Computed values

Formula; System; Method; Remark; Result
CH3OH(ads) → CH2OH(ads) + H(ads) on MeCp-covered Ir(211) (1.6 MeCp/nm²); periodic surface cell of 1.82 square nanometres; harmonic transition-state theory on RPBE//rev-vdW-DF2; -; "log10 of the forward rate constant in s⁻¹ (200 °C) 6.8; log10 of the forward rate constant in s⁻¹ (300 °C) 7.8; log10 of the forward rate constant in s⁻¹ (400 °C) 8.5; log10 of the backward rate constant in s⁻¹ (300 °C, per site at unit coverages) 1.5"
the reaction MoH2(EtCp)2* + O* → MoH2(cyclo[C(CHCH3)CHCHCHCH])(EtCp)* + OH* on Mo(110) precovered with 9.1 O per nm²; 1.75 nm² cell; harmonic transition-state theory on r2SCAN+rVV10//rev-vdW-DF2; "the same calculation in rev-vdW-DF2 missed its lab check on clean surfaces' barriers; an adsorbate's ring lies on the surface, and has nearly left its metal; a lower minimum lies just before the saddle; may be too fast, as any rise to the separated fragments isn't counted"; "log10 of the forward rate constant in s⁻¹ (200 °C, per site at unit coverages) -1.6; log10 of the forward rate constant in s⁻¹ (300 °C, per site at unit coverages) 0.6; log10 of the forward rate constant in s⁻¹ (400 °C, per site at unit coverages) 2.2"